According to RPBE//r2SCAN+rVV10, the reaction OH(surface) + HF(g) → F(surface) + H2O(g) on α-cristobalite SiO2(101) with 4.9 single silanols per nm², after replacing 1.2 OH per nm² by F (1.63 nm² cell) (remark: not checked against measurements) has a mean reaction energy (from zero up to this coverage) of -0.43 eV and a mean reaction energy (from 0.6 per nm² up to this coverage) of -0.41 eV.
According to PW6B95-D3(BJ)//ωB97X-D3(BJ), the reactant complex (RC) for the ligand-exchange reaction In(CH3)3 + AlH(CH3)2 → InH(CH3)2 + Al(CH3)3 in the gas phase (2S+1 = 1) (remark: not checked against measurements) has an enthalpy at 298 K relative to the separated reactants of -60.6 kJ/mol.
According to HSE06 ΔSCF on r2SCAN+rVV10 geometries, an Al atom (bonded to 3 O and Al of the surface) of the adsorbed product of the step O-H* + (O)2AlCl* → (O)3Al* + HCl (earlier: AlCl3 monomer binds at O-H and loses Cl as HCl, then the grafted group loses Cl as HCl to another O-H) on (0001)-oriented α-Al2O3 with its surface hydroxylated to 15.3 bridging OH per nm² (adsorbate coverage of 0.73 per nm²) (remark: its lab check passed, but had no case like this; its calibration, in a metal, may not carry over; the product may have lower forms) has a core-level Al 2p3/2 binding energy (from the vacuum level of the adsorbate-free surface, calibrated to one measured line) of 77.37 eV.
At the RPBE ΔSCF on r2SCAN+rVV10 geometries level, an I atom (bonded to 3 Cu of the surface; one of 4 alike) of reacted SnI4 (split into I2Sn (on Cu) and 2 × I (on Cu)) on clean Cu(111) surface (adsorbate coverage of 1.14 per nm²) (remark: not checked against measurements; other products may be lower) shows a core-level I 3d5/2 binding-energy shift (relative to I bonded to Sn in gaseous SnI4, after adding the adsorbate-free surface's work function) of -2.16 eV.
At the HSE06 on r2SCAN geometries level, a Ga atom (bonded to 4 O; 2.98 Å from the defect) at interstitial H (charge -1; as a hydroxyl; nearest metals Zn at 2.5 Å, Ga at 2.6 Å, Ga at 2.6 Å, Zn at 2.7 Å and In at 3.0 Å) in amorphous InGaZnO4 (remark: such values missed their lab check; a learned potential made the glass; it may ionize in a larger cell; metals trap two of the electrons, and in HSE06 such forms are almost never as stable as charge +1; includes a lasting rearrangement of the glass) shows a quadrupole coupling C_Q of ⁷¹Ga of 19.7 MHz.
According to optB88-vdW//rev-vdW-DF2, the reaction cyclo[CH(SiCl)CHCHCHCH]* → (Cp)* + SiCl* on Ni/Si-terminated NiSi(111) (remark: the same calculation in rev-vdW-DF2 missed its lab check; the saddle has no imaginary mode on a rigid slab) has an activation barrier from the adsorbed reactant of 0.56 eV.
At the PBEsol on r2SCAN geometries level, slip by 1/2[1-10] on (111) in Cu3Pt (Pm-3m) (interplanar spacing 2.13 Å at the slip plane) (remark: not checked against measurements) shows a unstable stacking fault energy (relaxed only along the normal) of 645 mJ/m² and a fault energy after the whole slip (relaxed only along the normal) of 69.7 mJ/m².
At the HSE06 (partly with r2SCAN force constants) + T-matrix and Boltzmann transport level, a vacancy on O's site in beta-Ga2O3 (fourfold O site, neutral, 1e20 defects/cm³, axes b < c < a) (remark: the same calculation in r2SCAN missed its lab check; a lower structure may have been missed; this charge state may not be the stable one) shows a lattice thermal conductivity at 300 K (along a) of 10.3 W/(m K), a lattice thermal conductivity at 300 K (along b) of 16.6 W/(m K) and a lattice thermal conductivity at 300 K (perpendicular to a and b) of 14.1 W/(m K).
At the HSE06 level, Bi-doped tetragonal (P42/nmc) Hf0.5Zr0.5O2 with Bi on 12.5% of cation sites and compensating vacancies on 3.12% of O sites (σ = 0, single SQS configuration, Hf14Zr14Bi4O62) (remark: not checked against measurements; the tetragonal cell is distorted, and is tetragonal only on average) shows a shortest edge of the pseudocubic cell of 5.120 Å, a middle edge of the pseudocubic cell of 5.134 Å and a longest edge of the pseudocubic cell of 5.231 Å.
At the r2SCAN level, N on O's site in amorphous In-Zn oxide (In:Zn = 1:1) (at an O site originally bonded to Zn at 1.95 Å, In at 2.07 Å, Zn at 2.08 Å, In at 2.14 Å) (remark: a learned potential made the glass; not checked against measurements, and a related check on crystals missed; a single hole may be bound too weakly; one site in one model) shows a transition level below conduction band (+1/0) of 0.78 eV, a transition level below conduction band (0/-1) of 0.53 eV, a transition level above valence band (+1/0) of 0.10 eV and a transition level above valence band (0/-1) of 0.34 eV.
At the PBEsol level, the band of the skeletal bend at N bonded to two C and Hf (mixed with the skeletal bend at Hf bonded to Ge and three N; the 2nd highest in wavenumber of 3 such; one mode per cell) at the reacting site after the step Ge-H* + Hf(NEtMe)4 → Ge-Hf(NEtMe)3* + HNEtMe on Ge(100)-(2×1), with one H on each dimer atom (1.3 nm² cell) (remark: not checked against measurements; the product may have lower forms) shows an infrared intensity (per cell, field normal to the surface) of 0.9 km/mol.
According to r2SCAN+rVV10, a free-standing (001) slab of tetragonal (P42/nmc) HfO2 with 6 cation layers (HF adsorbed on both surfaces at 1 per 25 Å² each, indexed to lattice parameters 3.6, 3.6 and 5.2 Å) (remark: not checked against measurements; the film left that phase as it relaxed, and what it became depends on the search; sensitive to the arrangement of H) has a mean cation Bader charge in cation layer 1 (counted from the face with the higher vacuum level) of 2.65 e, a mean cation Bader charge in cation layer 2 (counted from the face with the higher vacuum level) of 2.65 e, a mean cation Bader charge in cation layer 3 (counted from the face with the higher vacuum level) of 2.65 e, a mean cation Bader charge in cation layer 4 (counted from the face with the higher vacuum level) of 2.65 e, a mean cation Bader charge in cation layer 5 (counted from the face with the higher vacuum level) of 2.65 e and a mean cation Bader charge in cation layer 6 (counted from the face with the higher vacuum level) of 2.65 e.